Calculated properties

Q: What does optB88-vdW give for CrCu2 (space group No. 139) (remark: not the ground state; doubtful)?
A: The enthalpy of formation is 0.24 eV/atom.

Task: estimate the DFT (PBEsol) result for FePt2Ga (space group No. 123).
Answer: lowest optical phonon frequency at Γ (imaginary shown as negative) 52.90 cm-1

Q: What does DFT (PBEsol) give for Ba2SrRuS6 (space group No. 87)?
A: The enthalpy of formation is -1.22 eV/atom.

Task: estimate the BEEF-vdW result for LaAl2Si2 (space group No. 164).
Answer: bulk modulus B0 74 GPa

Q: What does SevenNet-0 (machine-learned potential) give for Y5Si2O12 (space group No. 12)?
A: The modulus of rigidity (Hill average) is 70.25 GPa, the isotropic Young's modulus in the Voigt–Reuss–Hill (VRH) scheme is 183.6 GPa, the Hill-averaged Poisson ratio is 0.307, the polycrystalline longitudinal sound velocity is 7.230 km/s, the transverse acoustic velocity vT in polycrystalline form is 3.816 km/s and the Debye temperature from elastic constants is 546.6 K.

Task: estimate the DFT (PBEsol) result for Ag3AsS3Te (space group No. 160).
Answer: enthalpy of formation 0.11 eV/atom

Task: estimate the r2SCAN meta-GGA result for ZnTaNi2 (space group No. 123).
Answer: Debye temperature from elastic constants 355.1 K

Q: What does MACE-MPA-0+D3(BJ) (machine-learned potential) give for InGa3Tl4Se8 (space group P3m1) (+0.5% biaxial strain in the (0001) plane)?
A: The V/N is 28.4 Å³ per atom.

Q: What does r2SCAN meta-GGA give for Cs2ScRuO6 (space group No. 225)?
A: The average DOS within approximately ±0.2 eV of the Fermi level is 0.490 states/eV per atom, the modulus of rigidity (Hill average) is 60.68 GPa, the isotropic Young's modulus in the Voigt–Reuss–Hill (VRH) scheme is 157.7 GPa, the single-crystal elastic constant C11 is 181.1 GPa, the single-crystal elastic constant C12 is 105.9 GPa and the single-crystal elastic constant C44 is 83.65 GPa.

Task: estimate the DFT (PBEsol) result for NiCu6 (space group No. 12) (-1.5% uniaxial strain along [010]).
Answer: V/N 11.1 Å³ per atom

Task: estimate the PET-OMat-S (machine-learned potential) result for TiZrBi (space group No. 129) (on the lattice of ScZrBi).
Answer: bulk modulus B0 48 GPa

Task: estimate the HSE06+D3 result for C6H10INO2 (space group No. 2).
Answer: theoretical E_gap 5.03 eV

Task: estimate the DFT-LDA result for WRhCoCu (space group F-43m).
Answer: enthalpy of formation 0.06 eV/atom

Q: What does r2SCAN meta-GGA give for V3In2 (space group No. 166) (at 2 GPa)?
A: The theoretical E_gap is 0.00 eV.

Task: estimate the DFT (PBEsol) result for Ni4HfSi3 (space group No. 35) (remark: without LO-TO splitting).
Answer: highest optical phonon frequency at Γ 389 cm-1

Q: What does vdW-DF-C09 give for VIr4Si5 (space group No. 156)?
A: The average DOS within approximately ±0.2 eV of the Fermi level is 0.444 states/eV per atom.

Q: What does r2SCAN meta-GGA give for Zn4Se2STe (space group No. 121)?
A: The enthalpy of formation is -0.79 eV/atom.

Task: estimate the TM result for Y3Sc3C2 (space group No. 5).
Answer: theoretical E_gap 0.00 eV

Q: What does evGW0@r2SCAN give for orthorhombic Bi2Se3 (space group Pnma)?
A: The theoretical Eg (direct) is 1.462 eV.
In the lab, Bi2Se3 (tetradymite, R-3m) shows a band gap of 0.27 eV (298 K).

Q: What does B1WC give for C6H8Al2O4 (space group P-1) (-1% uniaxial strain along [001])?
A: The theoretical E_gap is 3.89 eV.

Task: estimate the DFT (PBEsol) result for RbClF6 (space group No. 166).
Answer: lowest optical phonon frequency at Γ (imaginary shown as negative) 30.53 cm-1

Q: What does WC give for AuSb3O6 (space group No. 10) (remark: doubtful)?
A: The CBM effective mass is 1.15 m_e.

Q: What does HSE06 hybrid DFT give for Mg2SiO4 (space group No. 164) (-1.6% biaxial strain in the (0001) plane)?
A: The unit cell dimension a is 5.846 Å, the c-axis lattice parameter is 4.803 Å, the density is 3.287 g/cc, the average nearest-neighbor distance is 1.759 Å, the minimum first-shell coordination distance d_min of Si is 1.613 Å and the maximum first-shell bond length around silicon is 1.650 Å.
When unstrained Mg2SiO4 (Pnma) is measured, the density is 3.2 g/cm³ (theoretical density).

Task: estimate the r2SCAN meta-GGA result for HfZrSn2O8 (space group No. 89).
Answer: V/N 11.2 Å³ per atom